According to r2SCAN, Li6WP4 (lithium tungsten phosphide) (No. 186) has a formation enthalpy of -0.69 eV per atom. According to r2SCAN, AgIn2Ga (P4/mmm) has a formation enthalpy of 0.06 eV per atom. At the r²SCAN+rVV10 level, C14H9ClF2O2S (P-1) shows a formation enthalpy of -0.23 eV per atom. At the r2SCAN level, Nb9Mn2Ge8 (Pnma) shows a formation enthalpy of -0.43 eV per atom. At the r2SCAN level, Na4Pu3VS8 (sodium plutonium vanadium sulfide) (No. 166) shows a formation enthalpy of -1.76 eV per atom. At the r2SCAN level, the Ba-Pd-In compound Ba3Pd4In4 (No. 217) shows a formation enthalpy of -0.64 eV per atom. At the r²SCAN+rVV10 level, BaPb8As6 (barium lead arsenide) (No. 148) shows a formation enthalpy of -0.29 eV per atom. At the r2SCAN level, Ti4Zr2C3As3 (No. 15) shows a formation enthalpy of -1.02 eV per atom. At the r2SCAN level, HfVGaN (hafnium vanadium gallium nitride) (No. 164) shows a formation enthalpy of -1.00 eV per atom. According to r2SCAN, the Tm-Mn-Ga-Sn compound TmMn6Ga2Sn4 (No. 191) has a formation enthalpy of -0.23 eV per atom. According to r2SCAN, K2TlVO4 (potassium thallium vanadium oxide) (No. 59) has a formation enthalpy of -2.15 eV per atom. At the r²SCAN+U level, clinopyroxene MnCaGe2O6 shows a formation enthalpy of -2.33 eV per atom.